First-principles data

Calculations on Ru(0001) with adsorbed CH2CHCO with rev-vdW-DF2 (remark: this method missed its lab check; some starts fell apart, so it may be short-lived) yield a formation energy (against CH4(g), H2O(g) and H2(g)) of 2.42 eV.

With HISS, we obtain for near-interfacial V_O in an amorphous Al2O3/InGa3Zn2O8 bilayer, both layers amorphous (z = 1.1 Å into a-InGa3Zn2O8 (z = 0 at interface 1), bonding neighbors: 2 Ga, 1 In, EF = 0 at the a-InGa3Zn2O8 VBM, O2 molecules as chemical potential reference) (remark: one site in one model; a lower structure may be missing; not checked against measurements) a formation energy (charge +2) of -4.03 eV.

Calculations on O_i in a-In-Zn-O (In:Zn = 1:5) (at a site where it rests at charge 0 as a peroxide ion, with O bonded to In at 2.19 Å, Zn at 2.32 Å, and O bonded to Zn at 1.99 Å, Zn at 2.02 Å, In at 2.34 Å, Fermi level at the conduction band minimum, against ½O2) with DFT-r2SCAN (remark: a learned potential made the glass; not checked against measurements, and a related check on crystals missed; one site in one model; includes a lasting rearrangement of the glass; the holes would rather be in the valence band) yield a formation energy (charge 0) of 0.53 eV.

With r²SCAN+rVV10//rev-vdW-DF2, we obtain for (CH3)3CN on the (110) surface of molybdenum precovered with 10.7 oxygen atoms per nm² (in-plane cell area 1.12 nm²) (remark: the same calculation in rev-vdW-DF2 missed its lab check on clean surfaces; the layer has a lower arrangement that the search missed) a formation energy (against CH4(g), NH3(g) and H2(g)) of 1.00 eV and a change in adsorption energy from the clean surface (positive if weaker) of 0.11 eV.

With DFT-r2SCAN, we obtain for interstitial F in amorphous In-Ga-Zn-O with an In:Ga:Zn atomic ratio of 10:1:1 (site occupied as fluoride at defect charge -1, F lying 2.05 Å from one Zn and 2.33 and 2.35 Å from two In cations, electron chemical potential at the CBM, ½F2 reference state) (remark: a learned potential made the glass; not checked against measurements; one site in one model) a formation energy (charge -1) of -2.68 eV.

Calculations on CH2CH adsorbed on N/Ti-terminated TiN(100) with RPBE//rev-vdW-DF2 (remark: the same calculation in rev-vdW-DF2 missed its lab check) yield a formation energy (against CH4(g) and H2(g)) of 3.13 eV.

Calculations on HCO adsorbed on NiSi(111) exposing both Ni and Si atoms with optB88-vdW//rev-vdW-DF2 (remark: the same calculation in rev-vdW-DF2 missed its lab check) yield a formation energy (against CH4(g), H2O(g) and H2(g)) of 0.55 eV.

With RPBE//rev-vdW-DF2, we obtain for the adsorbed TaNF2 species on the N-terminated (10-11) facet of ε-phase TaN (remark: the same calculation in rev-vdW-DF2 missed its lab check) a formation energy (against Ta(s), HF(g), NH3(g) and H2(g)) of -4.35 eV.

Calculations on N_O in amorphous In-Ga-Zn-O (In:Ga:Zn = 4:2:3) (EF = EC, μ = ½E(N2) and ½E(O2), site with original d(O–Ga) = 1.83 Å, d(O–Zn) = 2.03 Å, d(O–In) = 2.18 Å) with DFT-r2SCAN (remark: a learned potential made the glass; not checked against measurements, and a related check on crystals missed; one site in one model) yield a formation energy (charge +1) of 4.91 eV and a formation energy (charge -1) of 4.17 eV.

With optB88-vdW//rev-vdW-DF2, we obtain for Rh(111) with adsorbed Si2 (remark: the same calculation in rev-vdW-DF2 missed its lab check; an adsorbate's atoms are at most weakly bonded to each other; some starts fell apart, so it may be short-lived) a formation energy (against SiH4(g) and H2(g)) of -2.64 eV.

Calculations on interstitial F in amorphous In-Ga-Zn-O with an In:Ga:Zn atomic ratio of 1:1:4 (site occupied as fluoride at defect charge -1, F lying 2.00 Å from one Ga and 2.14 and 2.50 Å from two Zn cations, electron chemical potential at the CBM, ½F2 reference state) with HISS (remark: a learned potential made the glass; not checked against measurements; one site in one model) yield a formation energy (charge -1) of -3.74 eV.

With optB88-vdW//rev-vdW-DF2, we obtain for CH adsorbed on the Si-terminated NiSi2(111) surface (remark: the same calculation in rev-vdW-DF2 missed its lab check) a formation energy (against CH4(g) and H2(g)) of 1.80 eV.

With DFT-HSE06, we obtain for an O vacancy near the interface of amorphous HfO2 on amorphous In3GaZn2O8 (1.1 Å into the amorphous HfO2 from interface 1, at a site bonded to 2 Hf + 1 Zn, Fermi level at the VBM of amorphous In3GaZn2O8, against O2 molecules) (remark: one site in one model; not checked against measurements) a formation energy (charge 0) of 4.79 eV.

With DFT-r2SCAN, we obtain for interstitial H near the interface of amorphous HfO2 on amorphous InGa3Zn2O8 (0.9 Å into the amorphous InGa3Zn2O8 from interface 1, bonded to 1 O at charge +1, bonded to 1 O at charge -1, Fermi level at the VBM of amorphous InGa3Zn2O8, against H2 molecules) (remark: one site in one model; includes a wider rearrangement of the stack; the H stays a proton, with its electrons on the stack's own atoms; not checked against measurements) a formation energy (charge 0) of 1.45 eV and a formation energy (charge -1) of 3.36 eV.

With optB88-vdW//rev-vdW-DF2, we obtain for adsorbed CuO(acac) on the copper (111) surface (acac: acetylacetonate) (remark: the same calculation in rev-vdW-DF2 missed its lab check) a formation energy (against Cu(s), CH4(g), H2O(g) and H2(g)) of 5.37 eV.

Calculations on Ru(chd)(CO)2 adsorbed on Ru/Si-terminated CsCl-type RuSi(110) (chd: 1,3-cyclohexadiene) with r²SCAN+rVV10//rev-vdW-DF2 (remark: the same calculation in rev-vdW-DF2 missed its lab check) yield a formation energy (against Ru(s), CH4(g), H2O(g) and H2(g)) of 9.11 eV.

Calculations on N on O's site in amorphous InGaZnO4 of low density (4.75 g/cm³) (at an O site originally bonded to Ga at 1.82 Å, In at 2.07 Å, In at 2.17 Å, Fermi level at the conduction band minimum, against ½N2 and ½O2) with DFT-HSE06 (remark: a learned potential made the glass; not checked against measurements, and a related check on crystals missed; a single hole may be bound too weakly; one site in one model) yield a formation energy (charge 0) of 4.69 eV.

With r²SCAN+rVV10//rev-vdW-DF2, we obtain for Ni(111) with adsorbed SiCl (remark: the same calculation in rev-vdW-DF2 missed its lab check) a formation energy (against SiH4(g), HCl(g) and H2(g)) of -2.20 eV.

Calculations on interstitial O in amorphous In-Ga oxide (In:Ga = 1:1) (at a site where it rests at charge 0 as a peroxide ion, with O bonded to Ga at 2.00 Å, In at 2.16 Å, and O bonded to In at 2.22 Å, In at 2.34 Å, In at 2.53 Å, Fermi level at the conduction band minimum, against ½O2) with HISS (remark: a learned potential made the glass; not checked against measurements, and a related check on crystals missed; a single hole may be bound too weakly; one site in one model) yield a formation energy (charge -1) of 0.06 eV.

With HSE06 (relaxed in HSE06), we obtain for substitutional F on the O site in amorphous In-Ga-O (In:Ga = 2:1) (O site, original bond lengths 1.84 Å (Ga), 2.11 Å (In), 2.20 Å (In), Fermi energy at the CBM, relative to ½F2 and ½O2) (remark: a learned potential made the glass; not checked against measurements; one site in one model) a formation energy (charge +1) of -0.96 eV and a formation energy (charge -1) of 0.96 eV.

With rev-vdW-DF2, we obtain for SiH3 adsorbed on the Si-terminated C54-TiSi2(111) surface precovered with 15.4 Si atoms/nm² (in-plane cell area 1.36 nm²) (remark: this method missed its lab check on clean surfaces; the surface itself rearranges; the layer rearranges into a lower form than its reference; the layer is metastable) a formation energy (against SiH4(g) and H2(g)) of -1.03 eV and a change in adsorption energy from the clean surface (positive if weaker) of -0.63 eV.

With DFT-r2SCAN, we obtain for near-interfacial V_O in an amorphous HfO2/Al2O3 bilayer, both layers amorphous (depth 5.2 Å from interface 2 into amorphous HfO2, site bonded to 4 Hf, EF at VBM(a-HfO2), relative to gas-phase O2 molecules) (remark: one site in one model; not checked against measurements) a formation energy (charge +1) of 3.71 eV, a formation energy (charge 0) of 6.71 eV and a formation energy (charge -1) of 10.74 eV.

With RPBE//rev-vdW-DF2, we obtain for OSiO* on Si-terminated PtSi(011) (setting with b < a < c) (remark: the same calculation in rev-vdW-DF2 missed its lab check) a formation energy (against H2O(g), SiH4(g) and H2(g)) of -2.27 eV.

Calculations on COOH adsorbed on Al/Ni-terminated NiAl(110) with optB88-vdW//rev-vdW-DF2 (remark: the same calculation in rev-vdW-DF2 missed its lab check) yield a formation energy (against H2O(g), CH4(g) and H2(g)) of 1.27 eV.